{"formula": "Cs4KBr5 (cesium potassium bromide)", "sg": "R-3m, no. 166", "xc": "r2SCAN", "volumetric mass density [g/cc]": 3.49, "E_compound − E_competing phases [meV per atom]": 13, "cohesive energy Ec [eV/atom]": 3.03}
{"formula": "TlCaI3", "sg": "Cmcm", "xc": "vdW-DF-cx", "volumetric mass density [g/cc]": 5.41, "E_compound − E_competing phases [meV per atom]": -2}
{"formula": "ZrTaN3 (zirconium tantalum nitride)", "sg": "Pnma, no. 62", "xc": "HSE06", "calculated VBM–CBM gap [eV]": 0.00}
{"formula": "LuPS", "sg": "Pnma, no. 62", "xc": "r2SCAN", "volumetric mass density [g/cc]": 7.15, "E_compound − E_competing phases [meV per atom]": -7, "cohesive energy Ec [eV/atom]": 5.26, "electronic density of states at the Fermi level N(EF) [per eV per atom]": 0.01}
{"formula": "LiSr2SiO4F", "sg": "P21/m", "xc": "r2SCAN", "volumetric mass density [g/cc]": 4.30, "E_compound − E_competing phases [meV per atom]": 5, "cohesive energy Ec [eV/atom]": 5.72}
{"formula": "Cr2OSe2", "sg": "I4/mmm, no. 139", "xc": "r2SCAN+rVV10", "formation energy per atom [eV/atom]": -1.27}
{"formula": "TlLuO2", "sg": "P63/mmc", "xc": "PBE", "formation energy per atom [eV/atom]": -2.32}
{"formula": "Ag3SbS4", "sg": "Pmn2_1, no. 31", "xc": "r2SCAN", "volumetric mass density [g/cc]": 4.92, "E_compound − E_competing phases [meV per atom]": 9, "cohesive energy Ec [eV/atom]": 3.05}
{"formula": "NaPd3B", "sg": "P6/mmm", "xc": "r2SCAN", "formation energy per atom [eV/atom]": -0.34}
{"formula": "LaPtAu", "sg": "Pnma", "xc": "r2SCAN+rVV10", "calculated VBM–CBM gap [eV]": 0.00}
{"formula": "V2F5 (vanadium fluoride)", "sg": "C2, no. 5", "xc": "r2SCAN+U", "remark": "the magnetic order is undecided", "largest atom-resolved magnetic moment [μ_B]": 1.96, "spontaneous magnetization [T]": 0.69, "magnitude of the spin polarisation of the Fermi-level density of states [%]": 100, "energy of the lowest non-ferromagnetic order relative to the ferromagnetic state [meV per magnetic atom]": 2.7}
{"formula": "wurtzite-stannite Cu2FeSnS4", "xc": "r2SCAN", "largest atom-resolved magnetic moment [μ_B]": 3.23, "spontaneous magnetization [T]": 0.00, "energy of the lowest non-ferromagnetic order relative to the ferromagnetic state [meV per magnetic atom]": -12}